When a Cu atom occupying a Ni lattice site (CuNi) (next to 3 Fe and 9 Ni) in Ni4Co3Fe3 (P3m1) (dopant: Cu, 6.25%) is calculated with PBEsol (remark: doubtful: differences from other cells or methods may come from unequal k-meshes, smearings or other settings), the total spin magnetic moment of the cell is 57.01 Bohr magnetons.
When the ZnZr3O(110) surface (Cmcm) (9.7 Å slab) is calculated with HSE06 (remark: doubtful: it includes the strain energy of another functional's geometry), the surface energy is 1.94 J/m2.
We ran r2SCAN+D3(BJ) on the zinc(II) oxide(001) surface (Pnma) (10.4 Å slab) and found that its electron affinity (EA) is 3.89 eV. Experiment gives ZnO (phase not stated) an electron affinity of 4.1 eV (from conduction band level).
We ran r2SCAN+rVV10 on a neutral V interstitial in Ca2VN3 (Cmc21) (36-atom cell) and found that its theoretical largest gap near EF is 0.979 eV and its theoretical energy gap between occupied and unoccupied states is 0.375 eV.